1. rutile TiO2 supercell (8 formula units) containing 1 oxygen vacancy and 2 Al substituting for Ti, lowest arrangement found, (101) film strained 50% of the way to the lattice of MoO2, space group P1, the ideal rutile cell's axes, single domain at 0 K and fixed strain: DFT-PBEsol (remark: the same calculation in r2SCAN+rVV10 missed its lab check; the cell is polar, so this may be a frozen ferroelectric's response; undoped rutile TiO2 comes out much too soft) permittivity between fields of ±1 MV/cm (normal to the film) 70.1, polarization induced by 1 MV/cm (normal to the film, in the stiffer sense) 5.87 μC/cm², energy density stored at 1 MV/cm (normal to the film, in the stiffer sense) 2.86 J/cm³